DFT results

Task: estimate the PBEsol result for the (001) surface of MnCoPt2Ni2 (P2/m) (19.0 Å film).
Answer: near-Fermi-level density of states (DOS, window half-width ≈ 0.2 eV) 1.141 states/eV per atom, DOS spin polarization near EF -4.95 % and highest spin moment of any atom 3.295 Bohr magnetons

Q: What does PBEsol0 give for a zirconium-on-zinc substitution (Zr_Zn) in Cu2ZnGeTe4 (No. 82) (1/4 substitution) (remark: doubtful: the moment doesn't fit the electron count, so bands are partly filled on this k-mesh)?
A: The computed largest eigenvalue gap in the neighborhood of the Fermi level is 0.594 eV, the computed energy separation between the highest filled and lowest empty states is 0.000 eV, the net spin magnetic moment per cell is 0.750 Bohr magnetons and the highest spin moment of any atom is 0.436 Bohr magnetons.